First-principles data

According to DFT-r2SCAN, CaCl6Sn2 (P-31m, No. 162) has a mass density of 2.94 g/cm³, a decomposition energy (negative if stable) of 56 meV atom⁻¹ and an E_coh of 3.44 eV per atom.
At the DFT-r2SCAN level, O12Sb5Y3 (I-43m, No. 217) shows a mass density of 5.65 g/cm³, a decomposition energy (negative if stable) of -42 meV atom⁻¹ and an E_coh of 5.37 eV per atom.
At the r²SCAN+rVV10 level, Rb2NaBiBr6 (Fm-3m) shows a mass density of 4.09 g/cm³, a decomposition energy (negative if stable) of 38 meV atom⁻¹ and an E_coh of 2.91 eV per atom.
At the DFT-r2SCAN level, BKMgS3 (P213, No. 198) shows a mass density of 1.96 g/cm³, a decomposition energy (negative if stable) of 41 meV atom⁻¹ and an E_coh of 4.13 eV per atom.
At the DFT-r2SCAN level, F4LaTl (P4/mmm, No. 123) shows a mass density of 6.30 g/cm³, a decomposition energy (negative if stable) of 40 meV atom⁻¹ and an E_coh of 5.18 eV per atom.
At the r²SCAN+D4 level, GeS2-II shows a mass density of 3.22 g/cm³ and a decomposition energy (negative if stable) of -117 meV atom⁻¹. Measurements on GeS2 (orthorhombic, Fdd2) find a density of 2.94 g/cm³ (single crystal).
At the DFT-r2SCAN level, KNbO2 (P63/mmc, No. 194) shows a mass density of 5.39 g/cm³, a decomposition energy (negative if stable) of 20 meV atom⁻¹ and an E_coh of 5.57 eV per atom.
According to DFT-r2SCAN, SrPdAs (P63/mmc) has a mass density of 6.28 g/cm³, a decomposition energy (negative if stable) of -47 meV atom⁻¹, an E_coh of 4.00 eV per atom and a N(EF) of 0.61 per eV per atom.
According to r²SCAN+rVV10, beta-Cl2O3SeZn2 has a mass density of 3.76 g/cm³, a decomposition energy (negative if stable) of 1 meV atom⁻¹ and an E_coh of 3.46 eV per atom. Measurements on Cl2O3SeZn2 (α, orthorhombic, Pccn) find a density of 3.64 g/cm³ (X-ray density).
At the DFT-PBE level, AlB4NbTi2 (Pmm2, No. 25) shows a mass density of 5.07 g/cm³, a decomposition energy (negative if stable) of 98 meV atom⁻¹, an E_coh of 6.54 eV per atom and a N(EF) of 0.57 per eV per atom.
At the rev-vdW-DF2 level, CsBiF4 (P21/c) shows a mass density of 6.38 g/cm³ and a decomposition energy (negative if stable) of 2 meV atom⁻¹.
According to DFT-r2SCAN, O4Rb3Ta (I-42m, No. 121) has a mass density of 4.55 g/cm³ and a decomposition energy (negative if stable) of 40 meV atom⁻¹.
According to r²SCAN+rVV10, CN2Pb3S2 (C2/m, No. 12) has a mass density of 7.27 g/cm³ and an E_coh of 4.39 eV per atom.
At the r²SCAN+rVV10 level, HLiS (R3m, No. 160) shows a mass density of 1.44 g/cm³, a decomposition energy (negative if stable) of 70 meV atom⁻¹ and an E_coh of 3.14 eV per atom. In experiments on HLiS (P42/mmc), the density is 1.38 g/cm³.
At the r²SCAN+rVV10 level, CoHLaSi (P4/nmm, No. 129) shows a mass density of 6.02 g/cm³, a decomposition energy (negative if stable) of -12 meV atom⁻¹, an E_coh of 4.80 eV per atom and a N(EF) of 0.47 per eV per atom.
At the r²SCAN+rVV10 level, cubic H6K2Si (Fm-3m, No. 225) shows a mass density of 1.64 g/cm³, a decomposition energy (negative if stable) of -90 meV atom⁻¹ and an E_coh of 2.57 eV per atom.
At the r²SCAN+rVV10 level, F6O12P4Sn3 (P-1, No. 2) shows a mass density of 3.47 g/cm³, a decomposition energy (negative if stable) of 112 meV atom⁻¹ and an E_coh of 4.89 eV per atom.
At the r²SCAN+rVV10 level, AlPSe4 (I222, No. 23) shows a mass density of 3.70 g/cm³, a decomposition energy (negative if stable) of 18 meV atom⁻¹ and an E_coh of 3.47 eV per atom.
According to DFT (LDA), PdGa (P213) has a mass density of 10.36 g/cm³ and a N(EF) of 0.26 per eV per atom.
According to r²SCAN+rVV10, Po2Sb2Te (P-3m1, No. 164) has a mass density of 7.60 g/cm³, an E_coh of 2.67 eV per atom and a N(EF) of 0.004 per eV per atom.
At the r²SCAN+rVV10 level, Li4Rb2Te7Zn2 (P2/m, No. 10) shows a mass density of 4.54 g/cm³, a decomposition energy (negative if stable) of 47 meV atom⁻¹ and an E_coh of 2.80 eV per atom.
At the r²SCAN+rVV10 level, Na2SbSe3Tl (P213, No. 198) shows a mass density of 5.17 g/cm³ and an E_coh of 2.96 eV per atom.
At the DFT-PBE level, MgGaAl (Pnma) shows a mass density of 3.55 g/cm³, a decomposition energy (negative if stable) of 0 meV atom⁻¹, an E_coh of 2.62 eV per atom and a N(EF) of 0.31 per eV per atom.
According to r²SCAN+U, ZnFe7O8 (P2/c) has a mass density of 5.94 g/cm³ and a decomposition energy (negative if stable) of 32 meV atom⁻¹.
At the r²SCAN+rVV10 level, B2OS2 (Cmcm, No. 63) shows a mass density of 1.87 g/cm³, a decomposition energy (negative if stable) of 113 meV atom⁻¹ and an E_coh of 5.39 eV per atom.
At the r²SCAN+D4 level, SeBr4 (I-42m) shows a mass density of 3.76 g/cm³. Experimentally, SeBr4 (phase not stated) has a density of 4.029 g/cm³.
According to DFT-r2SCAN, YGe2 (Cmcm) has a mass density of 6.02 g/cm³, a decomposition energy (negative if stable) of 31 meV atom⁻¹ and a N(EF) of 0.40 per eV per atom.
According to DFT-r2SCAN, CaCu4Zn (P-6m2) has a mass density of 6.56 g/cm³, an E_coh of 3.34 eV per atom and a N(EF) of 0.40 per eV per atom.
At the r²SCAN+rVV10 level, Li3S3Sb (R3m, No. 160) shows a mass density of 2.90 g/cm³, a decomposition energy (negative if stable) of 40 meV atom⁻¹ and an E_coh of 3.48 eV per atom.
At the rev-vdW-DF2 level, Pb2MoO5 (C2/m) shows a mass density of 6.98 g/cm³ and a decomposition energy (negative if stable) of -2 meV atom⁻¹. Experiment gives Pb2MoO5 (C2/m) a density of 7.1 g/cm³ (single crystal).
At the DFT-r2SCAN level, As2Ti3Zr (I4mm, No. 107) shows a mass density of 6.31 g/cm³, a decomposition energy (negative if stable) of 20 meV atom⁻¹, an E_coh of 5.25 eV per atom and a N(EF) of 0.51 per eV per atom.
At the DFT-r2SCAN level, Y2ZnN2S (R-3m) shows a mass density of 4.62 g/cm³ and an E_coh of 5.32 eV per atom.